hexagonal RaMnCO₃F₂ (P6₃/m)
functional: r2SCAN+U
mean spins with what they induce (Mn): 5 μB

cubic AlIrRuHf (F4̄3m)
functional: r²SCAN
energy above hull: 0.0 meV/atom
cohesive energy: 6.89 eV/atom
density: 13.58 g/cm³
formation energy with spin-orbit coupling: -1.042 eV/atom

Ag2VO(P2O7) (P21/c)
functional: r2SCAN+U
Curie Weiss temperature: -4.7 K

rhombohedral Tl₂MgC₂O₆ (R3̄)
functional: r2SCAN+rVV10
hole mass (in the ab plane): 3.0 m_e
hole mass (along c): 7.5 m_e

Cs3La2ErTe6 (C2/m)
functional: r2SCAN+rVV10
volume: 41.3 Å³/atom

orthorhombic SnAuNa (Pnma)
functional: r²SCAN
states at Fermi level with spin-orbit coupling: 0.24 per eV per atom

triclinic C₂₀H₃₀N₁₀P₂PtS₂ (P1̄)
functional: r2SCAN+rVV10
shear modulus: 5.3 GPa
Young's modulus: 14.1 GPa
Poisson ratio: 0.33
density: 2.04 g/cm³
hydrostatic bulk modulus: 13.7 GPa
universal anisotropy index: 3.0

tetragonal MnKFr₂F₆ (I4/mmm)
functional: r2SCAN+U
electron mass (in the ab plane): 4.5 m_e